We ran PBEsol on HSE06 geometries on a Mg substitutional on Al complexed with a Zn substitutional on Al in wurtzite AlN (charge -1, spin 1/2, about Cs symmetry, nucleus: N with 3 Al at 1.85 to 1.88 Å and 1 Zn at 1.99 Å, 3.2 Å from the atom with the most spin, mean of 2 alike) and found that its isotropic ¹⁴N hyperfine coupling a is 2.99 MHz, its axial ¹⁴N hyperfine coupling b (A∥ = a + 2b) is 3.98 MHz, its quadrupole coupling eQVzz/h of ¹⁴N is 1.08 MHz and its net spin on the atom (in its Voronoi cell) is 0.079 electrons.
We ran DD-PBE0 on HSE06 geometries on a Mg substitutional on B complexed with a N antisite on the B site in hexagonal BN (at the measured lattice, charge +2, spin 1/2, about C1 symmetry, nucleus: N with 3 B at 1.44 to 1.46 Å, 2.41 Å from the atom with the most spin) and found that its isotropic ¹⁴N hyperfine coupling a is 7.45 MHz, its axial ¹⁴N hyperfine coupling b (A∥ = a + 2b) is 2.83 MHz, its quadrupole coupling eQVzz/h of ¹⁴N is 0.32 MHz and its net spin on the atom (in its Voronoi cell) is 0.047 electrons.